Simulation summary

## Cd2MgS5Sn2 [R-3m, No. 166]
PBEsol results
calculated bandgap: 0.21 eV

## Se2Y [C2/m, No. 12], using the ScSe2 cell parameters
rSCAN results
density of states within about 0.2 eV of the Fermi energy: 0.155 states/eV per atom